Simulation summary

With LMBJ, we obtain for Na2SeS (P63mc) (-0.8% biaxial strain in the (10-10) plane) a CBM effective mass of 0.60 m_e.
With r2SCAN, we obtain for Rb2TaNbO6 (Imm2) (+3.38% shear strain between [010] and [100]) a CBM effective mass of 0.57 m_e.
With r2SCAN, we obtain for Zr5FeZn4 (#123) an atomic volume of 18.0 Å^3/atom.
Calculations on Ca6MoWO12 (R-3) (+3% uniaxial strain along [11-20]) with r2SCAN (remark: doubtful) yield a CBM effective mass of 4.89 m_e.
With SCAN+rVV10, we obtain for Sc5IrIn4 (#123) (+0.5% biaxial strain in the (001) plane) a reflectance at 589 nm of 51.48 %, a n(589 nm) of 3.360, an extinction coefficient k at 589 nm of 2.948, a n(193 nm) of 0.813 and an extinction coefficient k at 193 nm of 2.318.
Calculations on K4ThO4 (C2/m) with mBEEF yield a CBM effective mass of 0.85 m_e.
With SCAN, we obtain for Li3NbS2Se2 (Cmm2) (-1.6% biaxial strain in the (100) plane) a calculated minimum vertical band gap of 3.066 eV.
With r2SCAN, we obtain for Lu2TaNbN4O2 (#6) an atomic volume of 12.8 Å^3/atom.
With HSE06, we obtain for MgAgAlSe3 (#8) (-3% uniaxial strain along [010]) a calculated bandgap of 1.81 eV.
Calculations on Pb3GeO8 (#3) (-4.5% biaxial strain in the (001) plane) with PET-OMat-S (machine-learned potential) yield an atomic volume of 12.5 Å^3/atom.
Calculations on Nb2Ru7Co3 (Pm) with PBEsol yield a mass density of 11.23 g cm⁻³, a mean NN distance of 2.570 Å, a lattice parameter a of 4.619 Å, a length of lattice vector b of 2.695 Å, a unit-cell parameter c of 12.71 Å and a conventional unit cell angle β of 90.11 deg.
With SCAN0, we obtain for Cd4SSeTe2 (#115) a calculated bandgap of 2.25 eV.
Calculations on Ti2FeIr2PdZnGa (#24) (+2.4% uniaxial strain along [100]) with PBEsol yield a longest Zn bond length in the first coordination shell of 3.246 Å and an average lateral strain of -1.036 %.
With rMGGAC, we obtain for Hf4AlC2As (#187) (on the lattice of Hf4SnC2As) a reflectance at 589 nm of 46.38 %, a n(589 nm) of 2.963, an extinction coefficient k at 589 nm of 2.529, a n(193 nm) of 1.970 and an extinction coefficient k at 193 nm of 1.769.
Calculations on AuCl3 (gold(III) chloride) (#14) (-1.5% uniaxial strain along [100], other dimensions held) with HSE06+D3 yield a calculated bandgap of 2.56 eV.
With PBEsol, we obtain for Pb3SnSe2Te2 (#160) an enthalpy of formation of -0.43 eV atom⁻¹.
With PET-MAD-S 1.6+D3(BJ) (machine-learned potential), we obtain for CaMgPb2P4 (#82) a C44 of 23.64 GPa, a ν_VRH of 0.366, a longitudinal sound velocity vl (polycrystalline) of 4.014 km s⁻¹, a vt (polycrystal) of 1.847 km s⁻¹ and a θD^el of 203.4 K.
With rev-vdW-DF2, we obtain for PbBi2Te2Se2 (#10) (-3% uniaxial strain along [100]) (remark: doubtful: the gap is so narrow that the bands may be inverted) a directional harmonic mean hole mass ⟨1/mh*⟩⁻¹ of 0.125 m_e.
With EAM (force field), we obtain for Ta3Mo5 (Imm2) an atomic volume of 16.4 Å^3/atom.
Calculations on Sr4Si3O10 (#139) with rigid-ion Morse (force field) (remark: without LO-TO splitting) yield a highest optical phonon frequency at Γ of 866 1/cm.
Calculations on Ti4Ni5Ga (#123) with HSE06 (remark: doubtful: it includes the strain energy of another functional's geometry) yield an enthalpy of formation of -0.36 eV atom⁻¹.
With r2SCAN, we obtain for MnRh2WO8 (Cmmm) (-3.6% biaxial strain in the (100) plane) a lattice parameter a of 6.546 Å, a length of lattice vector b of 6.230 Å, a unit-cell parameter c of 5.847 Å, a mass density of 7.975 g cm⁻³, a mean NN distance of 1.904 Å and a shortest bond length from W to its first coordination sphere of 1.896 Å.
Calculations on Pb2Sn2SeTe3 (#12) with MACE-MPA-0 (machine-learned potential) yield a bulk modulus B of 38 GPa.
With GFN1-xTB (tight binding), we obtain for ScTi5N6 (#12) (at 8 GPa) an atomic volume of 8.9 Å^3/atom.
With mTASK, we obtain for C17H10N5O8Se4 (#2) a directional harmonic mean hole mass ⟨1/mh*⟩⁻¹ of 2.365 m_e.
With PBEsol, we obtain for NaTaF6 (sodium hexafluorotantalate) (#166) (remark: doubtful) a directional harmonic mean hole mass ⟨1/mh*⟩⁻¹ of 5.250 m_e.
With PBEsol, we obtain for PbZn2O3 (#71) (at 2.5 GPa) an atomic volume of 12.2 Å^3/atom.
Calculations on In2Ga3P5 (#44) (+1.6% biaxial strain in the (100) plane) with HSE06 yield a CBM effective mass of 0.10 m_e.
With WC, we obtain for Ru2Al3 (#139) (+0.75% uniaxial strain along [100]) (remark: doubtful: the average over energy may be far from the value at the Fermi level itself, and can even change the other way) an average DOS within approximately ±0.2 eV of the Fermi level of 0.259 states/eV per atom.
Calculations on Zr6GaAl (#187) with MACE-MPA-0 (machine-learned potential) yield a Hill shear modulus of 32.84 GPa, a Young's modulus E in the Hill approximation of 89.44 GPa, a C11 of 147.6 GPa, a C12 of 115.6 GPa, a C13 of 66.74 GPa and a C33 of 178.8 GPa.
With MVS, we obtain for MoNi7 (#187) (+1% biaxial strain in the (0001) plane) an average DOS within approximately ±0.2 eV of the Fermi level of 1.094 states/eV per atom.
Calculations on BaLaTi2N5 (#123) (+1.5% uniaxial strain along [001]) with PBEsol yield an atomic volume of 14.0 Å^3/atom.